Simulation summary

Q: What does OFR2 give for neutral Va_Pt in intermetallic W₂RuPt [I4/mmm] (simulation box of 32 atoms)?
A: The density of states within about 0.4 eV of the Fermi energy is 0.585 states/eV per atom.

Task: estimate the GGA-PBEsol result for neutral Cu_Rh in intermetallic Rh₄Cu₅ [I4/mmm] (simulation box of 27 atoms).
Answer: density of states within about 0.4 eV of the Fermi energy 1.055 states/eV per atom

Q: What does rev-vdW-DF2 give for Ta₂MoGe₂Si₄ [C2]?
A: The density of states within about 0.4 eV of the Fermi energy is 0.321 states/eV per atom.

Q: What does r²SCAN+SOC give for Mn_Ru (next to 1 Co, 4 Ru, 8 Si and 1 W) in WRu₃CoSi₅ (tungsten ruthenium cobalt silicide) [P4mm] (substitution level 1/12)?
A: The density of states within about 0.4 eV of the Fermi energy is 0.444 states/eV per atom.

Q: What does r2SCAN meta-GGA give for neutral Va_Pt in intermetallic CrMn₂Pt [P4/mmm] (simulation box of 32 atoms)?
A: The density of states within about 0.4 eV of the Fermi energy is 0.978 states/eV per atom, the spin polarisation near the Fermi level is 23.41 % and the largest single-site spin moment (m_max) is 4.085 μ_B.

Task: estimate the rVV10 result for ZrSn₃Se₈ (zirconium tin selenide) [P2/m] (remark: doubtful: it relaxed to a cell whose proportions differ from the given one's by over 8%).
Answer: density of states within about 0.4 eV of the Fermi energy 0.338 states/eV per atom, modulus of rigidity (Hill average) 14.49 GPa, E_Hill 38.06 GPa and Voigt-Reuss-Hill Poisson ratio ν_VRH 0.313

Task: estimate the HSE06 hybrid DFT result for N_O (next to 2 V and 1 W) in WVO₄ (tungsten vanadium oxide) [I4₁md] (4.17% N substitution).
Answer: density of states within about 0.4 eV of the Fermi energy 0.254 states/eV per atom

Task: estimate the optB88-vdW result for ordered Hf₀.₂₅Ti₁.₇₅CN [R3m].
Answer: density of states within about 0.4 eV of the Fermi energy 0.306 states/eV per atom

Q: What does GAM give for Ti substituting for Fe in hcp Fe [P63/mmc] (1 in 36) (remark: doubtful)?
A: The density of states within about 0.4 eV of the Fermi energy is 1.145 states/eV per atom, the spin polarisation near the Fermi level is -72.27 % and the largest single-site spin moment (m_max) is 2.587 μ_B.

Task: estimate the r²SCAN+D4 result for CuGa₅O₈ (copper gallium oxide) [F4̄3m].
Answer: density of states within about 0.4 eV of the Fermi energy 0.472 states/eV per atom, spin polarisation near the Fermi level -11.47 % and largest single-site spin moment (m_max) 0.064 μ_B

Task: estimate the HSE06 hybrid DFT result for intermetallic HfTa [Pm3̄m].
Answer: density of states within about 0.4 eV of the Fermi energy 1.435 states/eV per atom and mixing energy relative to Ta and Hf in the Im3̄m structure 152.2 meV per atom

Q: What does r2SCAN meta-GGA give for Ir_Ga in L21 Co₂MnGa (substitution level 1/8)?
A: The density of states within about 0.4 eV of the Fermi energy is 0.755 states/eV per atom, the spin polarisation near the Fermi level is -0.58 %, the total spin magnetic moment of the cell is 41.35 μ_B and the largest single-site spin moment (m_max) is 3.156 μ_B.

Q: What does r2SCAN meta-GGA give for Hf₂CrSi₂ (hafnium chromium silicide) [P4/mbm]?
A: The density of states within about 0.4 eV of the Fermi energy is 0.452 states/eV per atom.

Q: What does GGA-PBEsol give for Mo substituting for V (12-fold site) in V5Sb4 [I4/m] (1 in 15)?
A: The density of states within about 0.4 eV of the Fermi energy is 0.693 states/eV per atom.

Q: What does HSE06 hybrid DFT give for Sc3Zn4SnSi [P-6]?
A: The density of states within about 0.4 eV of the Fermi energy is 0.304 states/eV per atom, the modulus of rigidity (Hill average) is 64.45 GPa, the E_Hill is 155.6 GPa, the max. Γ phonon freq. (computed cell) is 320.2 cm⁻¹, the enthalpy of mixing ΔH_mix from the P6̄2m end members Sc₃Zn₄Si₂ and Sc₃Zn₄Sn₂ is 4.698 meV per atom and the Voigt-Reuss-Hill Poisson ratio ν_VRH is 0.207.

Q: What does HSE06 hybrid DFT give for Ta₃V₂C₅ (tantalum vanadium carbide) [R3̄m]?
A: The density of states within about 0.4 eV of the Fermi energy is 0.335 states/eV per atom.

Q: What does r²SCAN+D3(BJ) give for Sb substituting for S (site 2 of 3) in HfSnS3Te [P3m1] (1 in 12) (remark: doubtful)?
A: The density of states within about 0.4 eV of the Fermi energy is 0.243 states/eV per atom.

Q: What does DFT-LDA give for neutral Va_Sc (6-fold site) in Sc₃GeN₂ [P6₃/mmc] (simulation box of 36 atoms)?
A: The density of states within about 0.4 eV of the Fermi energy is 0.191 states/eV per atom.

Q: What does DFT-LDA give for neutral Ni_Rh in intermetallic Mg₃Rh₂NiIn₃ [P6̄2m] (simulation box of 27 atoms)?
A: The density of states within about 0.4 eV of the Fermi energy is 0.484 states/eV per atom.

Q: What does r2SCAN meta-GGA give for Ba₈Pd₃P (barium palladium phosphide) [R3̄m]?
A: The density of states within about 0.4 eV of the Fermi energy is 0.745 states/eV per atom.

Task: estimate the HSE06 hybrid DFT result for NbPd14Au [P4/mmm].
Answer: density of states within about 0.4 eV of the Fermi energy 0.681 states/eV per atom

Task: estimate the r2SCAN meta-GGA result for Li substituting for Pd in Y2RhPd [P4/mmm] (1 in 8).
Answer: density of states within about 0.4 eV of the Fermi energy 0.550 states/eV per atom

Task: estimate the vdW-DF3-opt1 result for Rh16Al15Sb [Fm-3m].
Answer: density of states within about 0.4 eV of the Fermi energy 0.480 states/eV per atom

Task: estimate the TM result for Nb_Ta (site 1 of 3) in Ta₂S₃ (tantalum sulfide) [P6₃22] (substitution level 1/24).
Answer: density of states within about 0.4 eV of the Fermi energy 0.453 states/eV per atom

Q: What does GGA-PBEsol give for a neutral Mn vacancy in ZrMnPt2 [I4/mmm] (32-atom cell)?
A: The density of states within about 0.4 eV of the Fermi energy is 0.671 states/eV per atom, the spin polarisation near the Fermi level is -41.03 %, the total spin magnetic moment of the cell is 24.49 μ_B and the largest single-site spin moment (m_max) is 3.738 μ_B.

Task: estimate the GGA-PBEsol result for Sb_Al in tetragonal Pt₃Al [P4/mbm] (substitution level 1/8).
Answer: density of states within about 0.4 eV of the Fermi energy 0.494 states/eV per atom

Task: estimate the BLYP result for LiCa2RuO6 [P21/c].
Answer: density of states within about 0.4 eV of the Fermi energy 0.445 states/eV per atom, spin polarisation near the Fermi level 41.51 % and largest single-site spin moment (m_max) 0.616 μ_B

Q: What does GGA-PBEsol give for RuB [Immm]?
A: The density of states within about 0.4 eV of the Fermi energy is 0.319 states/eV per atom.

Task: estimate the r2SCAN meta-GGA result for Ga_Au (site 2 of 3) in intermetallic Au₅Cu₆Zn [Immm] (substitution level 1/15).
Answer: density of states within about 0.4 eV of the Fermi energy 0.282 states/eV per atom

Task: estimate the BEEF-vdW result for a neutral Nb vacancy (site 2 of 5) in Nb14FePt [P4/mmm] (32-atom cell).
Answer: density of states within about 0.4 eV of the Fermi energy 0.977 states/eV per atom, spin polarisation near the Fermi level -0.01 %, total spin magnetic moment of the cell 2.52 μ_B and largest single-site spin moment (m_max) 1.712 μ_B

Task: estimate the GGA-PBEsol result for Hg substituting for Al (site 5 of 5) in CoPtNi3Al5 [P4mm] (1 in 20).
Answer: density of states within about 0.4 eV of the Fermi energy 0.477 states/eV per atom

Q: What does r²SCAN+rVV10 give for Ag substituting for Ru in CsCl-type RuSi [Pm-3m] (1 in 16)?
A: The density of states within about 0.4 eV of the Fermi energy is 0.251 states/eV per atom.